DFT results

SnInCu(100) surface (P4/nmm, No. 129), 6.7 Å thin film / PBEsol (remark: doubtful) / near-Fermi-level density of states (DOS, window half-width ≈ 0.2 eV) 0.553 states/eV per atom
Zn2Fe(001) surface (I41/amd, No. 141), 5.4 Å thin film / r²SCAN (remark: doubtful: the run may have ended in a false, metastable or unconverged electronic or spin state) / near-Fermi-level density of states (DOS, window half-width ≈ 0.2 eV) 0.800 states/eV per atom / spin polarisation near the Fermi level -58.80 %
pseudowollastonite-type SrSiO3, sodium at the strontium position (NaSr) (site 2 of 2), 1 out of 6 / SevenNet-0+D3(BJ) (machine-learned potential) / substitution energy E_sub 4.92 eV
Sn3Zr2S5Se5 (P3m1, No. 156), neutral vacant zirconium site (VZr) (next to 6 S), 45-atom supercell, elemental reference states / rev-vdW-DF2 (remark: doubtful: it includes the strain energy of another functional's geometry) / E_f 8.18 eV
4H-Ag(10-11) surface (P63/mmc, No. 194), 11.4 Å thin film / PBEsol / electron work function 4.50 eV; vs experiment: Ag (phase not stated): work function 4.3 eV (in vacuum)
Y2Pt2Sn (P4/mbm) / N12 (remark: doubtful: it includes the strain energy of another functional's geometry) / heat of formation -1.10 eV atom⁻¹
Tl2YNaCl6(11-20) surface (R-3, No. 148), 11.3 Å thin film / SOGGA / E_vac − E_VBM 6.79 eV
Tl2SeI4(101) surface (I4/mmm, No. 139), 5.9 Å thin film / HSE06 / E_vac − E_VBM 5.91 eV
V3SrO8(110) surface (C2/m, No. 12), 4.7 Å thin film / PBEsol+DMFT / calculated electronic band gap 0.41 eV
WSeTe (Pmmn) / HSE06 / calculated electronic band gap 1.31 eV
Sc3SbSe2(010) surface (C2/c, No. 15), 17.6 Å thin film / HSE06 / electron work function 3.61 eV
ThSi2-type YSi2 (I41/amd), As substituting for Si, 1 in 20 / HSE06 / substitution energy E_sub -0.04 eV